First-principles data

DFT-r2SCAN predicts that Pd2SnTe6 in P-3m1 has a width of the hyperbolic energy window of 0.00 eV, a C* (CIE L*C*h) of 5, a lightness in CIE L*a*b* colour space of 88, an a* of -1, a color coordinate b* of 5 and a minimum plasma energy over polarizations of 3.55 eV. DFT-r2SCAN predicts that V3GaC2 in P63/mmc, no. 194 has a width of the hyperbolic energy window of 0.00 eV, a C* (CIE L*C*h) of 1, a lightness in CIE L*a*b* colour space of 75, an a* of 1, a color coordinate b* of 0.00 and a minimum plasma energy over polarizations of 1.88 eV. DFT-r2SCAN predicts that CaGaSn in P63/mmc, no. 194 has a width of the hyperbolic energy window of 0.00 eV, a C* (CIE L*C*h) of 1, a lightness in CIE L*a*b* colour space of 81, an a* of 0.00, a color coordinate b* of 0.00 and a minimum plasma energy over polarizations of 1.60 eV. DFT-r2SCAN predicts that ScPt2Al in Fm-3m has a width of the hyperbolic energy window of 0.00 eV, a C* (CIE L*C*h) of 33, a lightness in CIE L*a*b* colour space of 78, an a* of 14, a color coordinate b* of 30 and a minimum plasma energy over polarizations of 6.45 eV. r²SCAN+rVV10 gives TiTe in P63/mmc, no. 194 a width of the hyperbolic energy window of 0.00 eV, a C* (CIE L*C*h) of 2, a lightness in CIE L*a*b* colour space of 65, an a* of 1, a color coordinate b* of 2 and a minimum plasma energy over polarizations of 1.56 eV. r²SCAN+rVV10 gives BaCu2Sb2 in P4/nmm, no. 129 a width of the hyperbolic energy window of 0.23 eV, a C* (CIE L*C*h) of 10, a lightness in CIE L*a*b* colour space of 69, an a* of -2, a color coordinate b* of -10 and a minimum plasma energy over polarizations of 2.42 eV. r²SCAN+rVV10 predicts that Ba3Pt2Zn2As4 in P-3m1, no. 164 has a width of the hyperbolic energy window of 0.41 eV, a C* (CIE L*C*h) of 6, a lightness in CIE L*a*b* colour space of 65, an a* of 3, a color coordinate b* of 5 and a minimum plasma energy over polarizations of 0.27 eV. DFT-r2SCAN predicts that Mg6IrAl2 in P-62m, no. 189 has a width of the hyperbolic energy window of 0.00 eV, a C* (CIE L*C*h) of 3, a lightness in CIE L*a*b* colour space of 86, an a* of 3, a color coordinate b* of 0.00 and a minimum plasma energy over polarizations of 4.78 eV. r²SCAN+rVV10 predicts that Ca2AlSiI in R3m, no. 160 has a width of the hyperbolic energy window of 0.00 eV, a C* (CIE L*C*h) of 13, a lightness in CIE L*a*b* colour space of 67, an a* of -6, a color coordinate b* of -12 and a solar absorptance αs (flat surface) of 62 %. DFT-r2SCAN predicts that B2 MgAg in Pm-3m, no. 221 has a width of the hyperbolic energy window of 0.00 eV, a C* (CIE L*C*h) of 9, a lightness in CIE L*a*b* colour space of 89, an a* of -6, a color coordinate b* of -6 and a minimum plasma energy over polarizations of 8.62 eV. r²SCAN+rVV10 gives Li4Zn5Si3 in P3m1, no. 156 a width of the hyperbolic energy window of 0.42 eV, a C* (CIE L*C*h) of 5, a lightness in CIE L*a*b* colour space of 79, an a* of 0.00, a color coordinate b* of -5 and a minimum plasma energy over polarizations of 1.88 eV. DFT-r2SCAN gives Mg2PdZn in Fm-3m, no. 225 a width of the hyperbolic energy window of 0.00 eV, a C* (CIE L*C*h) of 6, a lightness in CIE L*a*b* colour space of 90, an a* of -6, a color coordinate b* of -1 and a minimum plasma energy over polarizations of 8.22 eV. DFT-r2SCAN gives ZrNiP8 in P-31c, no. 163 a width of the hyperbolic energy window of 0.00 eV, a C* (CIE L*C*h) of 5, a lightness in CIE L*a*b* colour space of 71, an a* of -5, a color coordinate b* of -2 and a solar absorptance αs (flat surface) of 46 %. r²SCAN+rVV10 gives RhSb in Pnma a width of the hyperbolic energy window of 0.00 eV, a C* (CIE L*C*h) of 7, a lightness in CIE L*a*b* colour space of 76, an a* of -1, a color coordinate b* of 7 and a minimum plasma energy over polarizations of 3.42 eV. DFT-r2SCAN gives BaSn4 in P6/mmm, no. 191 a width of the hyperbolic energy window of 0.00 eV, a C* (CIE L*C*h) of 1, a lightness in CIE L*a*b* colour space of 86, an a* of 0.00, a color coordinate b* of 1 and a minimum plasma energy over polarizations of 1.90 eV. r²SCAN+rVV10 gives Sr5Au4Te3 in P-3m1 a width of the hyperbolic energy window of 0.19 eV, a C* (CIE L*C*h) of 17, a lightness in CIE L*a*b* colour space of 63, an a* of 8, a color coordinate b* of 14 and a minimum plasma energy over polarizations of 0.91 eV. DFT-r2SCAN predicts that Ni4Zn3Ge in Im-3m, no. 229 has a width of the hyperbolic energy window of 0.00 eV, a C* (CIE L*C*h) of 16, a lightness in CIE L*a*b* colour space of 78, an a* of -5, a color coordinate b* of 15 and a minimum plasma energy over polarizations of 5.53 eV. DFT-r2SCAN predicts that Mg2IrSn2 in I41/amd, no. 141 has a width of the hyperbolic energy window of 0.00 eV, a C* (CIE L*C*h) of 2, a lightness in CIE L*a*b* colour space of 72, an a* of -2, a color coordinate b* of -1 and a minimum plasma energy over polarizations of 3.01 eV. DFT-r2SCAN gives Y2AlSi2 in Immm, no. 71 a width of the hyperbolic energy window of 0.00 eV, a C* (CIE L*C*h) of 2, a lightness in CIE L*a*b* colour space of 76, an a* of -1, a color coordinate b* of 2 and a minimum plasma energy over polarizations of 3.11 eV. DFT-r2SCAN gives MgZnP2 in P4/mmm, no. 123 a width of the hyperbolic energy window of 0.00 eV, a C* (CIE L*C*h) of 28, a lightness in CIE L*a*b* colour space of 81, an a* of 6, a color coordinate b* of 28 and a minimum plasma energy over polarizations of 6.22 eV. DFT-r2SCAN gives RbAu5 in P6/mmm, no. 191 a width of the hyperbolic energy window of 0.31 eV, a C* (CIE L*C*h) of 7, a lightness in CIE L*a*b* colour space of 78, an a* of -5, a color coordinate b* of 5 and a minimum plasma energy over polarizations of 4.61 eV. DFT-r2SCAN gives MgPd2Ga in Fm-3m, no. 225 a width of the hyperbolic energy window of 0.00 eV, a C* (CIE L*C*h) of 29, a lightness in CIE L*a*b* colour space of 80, an a* of 6, a color coordinate b* of 28 and a minimum plasma energy over polarizations of 7.81 eV. DFT-r2SCAN predicts that SrMgHg2 in P4/mmm, no. 123 has a width of the hyperbolic energy window of 0.00 eV, a C* (CIE L*C*h) of 16, a lightness in CIE L*a*b* colour space of 88, an a* of -3, a color coordinate b* of 16 and a minimum plasma energy over polarizations of 4.53 eV. DFT-r2SCAN gives Ba2Sr2Tl in I4/mmm a width of the hyperbolic energy window of 0.00 eV, a C* (CIE L*C*h) of 8, a lightness in CIE L*a*b* colour space of 79, an a* of 5, a color coordinate b* of 7 and a minimum plasma energy over polarizations of 1.84 eV.